Simulation summary

- amorphous InGaZnO4 (cooled at 270 K/ps), O atom (neighbours In at 2.06 Å (which has 5 O), In at 2.06 Å (5 O), In at 2.10 Å (5 O); 3.3 Å from the defect) at an O vacancy (charge 0; the missing O was bonded to 2 In and 1 Ga; nearest metals Ga at 1.6 Å, In at 1.7 Å, In at 2.5 Å, In at 3.5 Å and In at 3.5 Å): r2SCAN meta-GGA (remark: such values missed their lab check; a learned potential made the glass) ¹⁷O quadrupole coupling constant (C_Q) 3.86 MHz, asymmetry parameter η of the electric field gradient tensor 0.50